crystal	symmetry	system	method	electronic density of states near the Fermi level (within about 0.2 eV) [states/eV per atom]	spin polarization near the Fermi level [%]	largest atomic spin magnetic moment [μB]
Heusler Co2FeGe(110)	Fm-3m, #225	thickness t = 6.0 Å	PBEsol	0.724	-27.44	2.866